compound, case, functional, remark, mass-weighted distortion ΔQ (+1/-2) [amu^½ Å]
a Ga vacancy near the interface of HfO2 on GaAs(110), "3.3 Å into the GaAs from interface 2, the lower (110) face of GaAs against HfO2, at a site bonded to 4 As", HSE06, one site in one model; the defect moves or rebonds away from this site; this method missed its lab check; includes rebonding, 22.7